Simulation summary

## α-quartz SiO2, S-C pair (S_O–C_O), charge 0, atom: Si with 3 O at 1.60 to 1.62 Å and 1 S at 2.23 Å, 2.2 Å from the defect
DFT-r2SCAN results
Bader charge of Si (ground state): 3.06 e
change in the Bader charge of Si (from the perfect crystal): -0.17 e